Computed values

At the HSE06 on r²SCAN geometries level, an O atom (bonded to 2 Ga and 2 Zn; to 1 Ga and 3 Zn without the defect; 2.36 Å from the defect) at interstitial H (charge -1; as H on metal; nearest metals Ga at 1.7 Å, Zn at 1.7 Å, Zn at 2.8 Å, Ga at 3.1 Å and Zn at 3.2 Å) in amorphous InGaZnO4 (remark: such values missed their lab check; a learned potential made the glass; usually not the lowest form at this charge) shows a ¹⁷O NMR quadrupolar coupling parameter C_Q of -2.10 MHz.